Computed values

crystal; case; theory; remark; defect segregation energy with respect to bulk TiSi2 (negative = bound) [eV]
N interstitial transport along the (011) twin in C54-structured TiSi2; with a the shortest axis and c the longest; RPBE; not checked against measurements; -0.27